{"compound": "otherwise uncovered (101̄0) surface of InN", "system": "reaction Ga(CH3)3(g) + NH2* → NH(Ga(CH3)2)* + CH4(g) (exchange with a surface group; the two bonds swap partners) at a surface In atom, a neighbouring N bears H, 1.61 nm² cell", "method": "r²SCAN+rVV10", "remark": "the surface rearranged as it relaxed", "length of the newly formed Ga-N bond in the product [Å]": 1.89}